First-principles data

crystal	symmetry	case	method	result
Pt2TlBi	P-6m2	(20-21) surface	r2SCAN+rVV10	γ_surf 1.1 J m-2
CaBi2O4	C2/m	(001) surface	r2SCAN+rVV10	ionization potential 5.8 eV
Cu₂InAlS₄	I4̄, #82	-	derived from DFT (r2SCAN)	energy gap Eg of the r²SCAN calculation used as input to G₀W₀ 1.18 eV
MgCuP	F4̄3m, #216	-	derived from the RPA on a second structure type (on r2SCAN's orbitals)	magnitude of the RPA energy difference from the ZrBeSi-type phase 53 meV per atom
Sc₅GeS₄	I4/m, #87	-	r²SCAN	calculated density 3.85 g/cc; signed distance to the hull of all other phases (positive above) 5 meV per atom; E_coh 5.49 eV atom⁻¹; density of states at the Fermi level 0.41 per eV per atom
hafnium nickel tin half-Heusler	-	-	HSE06+D3	net magnetization 0.0 Bohr magnetons per atom
TlSrF5	C2/c	-	r²SCAN	net magnetization 0.0 Bohr magnetons per atom
Mn3Al9Si	P63/mmc	-	r²SCAN	maximum local magnetic moment 1.94 Bohr magnetons; spontaneous magnetization 0.33 T; abs(P(EF)) 4 %; E(lowest non-FM order) − E(FM) 8 meV per magnetic atom
Ba3Bi2O8	R-3m	-	r2SCAN+rVV10	net magnetization 0.0 Bohr magnetons per atom
Cd4Se3S	Pmn21	-	r2SCAN+rVV10	shear modulus 14 GPa; modulus of elasticity in tension 40 GPa
Li₄PdAl₃	P4̄m2, #115	(101)-oriented surface	r²SCAN	γ_surf 0.8 J m-2
YCu₃Ti₄O₁₂	Im3̄, #204	-	r²SCAN	theoretical E_gap 0.0 eV
Mg₂BiN	Imma, #74	-	r2SCAN+rVV10	heat of formation -0.5 eV atom⁻¹
Lu₆Mn₂₃	Fm3̄m, #225	-	r²SCAN	calculated density 7.80 g/cc; signed distance to the hull of all other phases (positive above) -38 meV per atom; E_coh 3.57 eV atom⁻¹; density of states at the Fermi level 0.47 per eV per atom
YZrFe₄	F4̄3m, #216	(211)-oriented surface	r²SCAN	γ_surf 2.0 J m-2
CdZnSeS	R3m	-	AFQMC on cohesion (with the RPA's size correction)	E_coh (AFQMC) 2.88 eV atom⁻¹; fraction of the cohesive energy due to electron correlation 39 %
HfPtAl	P6̄2m, #189	-	r²SCAN	heat of formation -1.1 eV atom⁻¹
FeCo₆Ga₅	Cmmm, #65	-	r²SCAN	net magnetization 0.0 Bohr magnetons per atom
Cu₂BeGeS₄	I4̄, #82	-	HSE06	theoretical minimum direct band gap 2.33 eV; theoretical band gap with SOC 2.20 eV
InAlBi2	I-42d	-	the RPA on a second structure type (on r2SCAN's orbitals)	ΔE_RPA (α-NaFeO₂ type − this phase) 118 meV per atom; absolute value of the energy difference ΔE with respect to the α-NaFeO₂ structure type in the random-phase approximation 118 meV per atom
Hf₄ON	P2₁/c, #14	-	r²SCAN	shear modulus 117 GPa; modulus of elasticity in tension 291 GPa
Ca₄MnO₅	I4/m, #87	-	HSE06	maximum local magnetic moment 4.33 Bohr magnetons; spontaneous magnetization 0.00 T; E(lowest non-FM order) − E(FM) -12 meV per magnetic atom
RbLi₂Sb	Pmmn, #59	-	HSE06	theoretical minimum direct band gap 1.41 eV; theoretical band gap with SOC 1.35 eV
KAg₂Te₂	P2₁/m, #11	-	r2SCAN+rVV10	first-step O₂ uptake by mass 0.8 %